Calculated properties

With r²SCAN, we obtain for Pd3Cu (space group Pm-3m) a calculated band gap of 0.0 eV.

Calculations on Ni3Pt12Zn (space group #123) with r²SCAN yield a mean Bader charge (Ni) of 0.55 e, a mean Bader charge (Pt) of -0.21 e and a mean Bader charge (Zn) of 0.81 e.

Calculations on Na3Ni2GaO6 (space group C2/m) with r2SCAN+U yield an electron density of states mass of 3.4 m_e, an effective density of conduction states at 300 K of 1.6e+20 per cm³, a distance to the next conduction band of its spin of 0.47 eV, a hole mass of 4.1 m_e, a hole density of states mass of 7.9 m_e and an effective density of valence states at 300 K of 5.6e+20 per cm³.

Calculations on BaGe(BO3)2 (space group #148) with HSE06 yield a calculated band gap of 6.1 eV.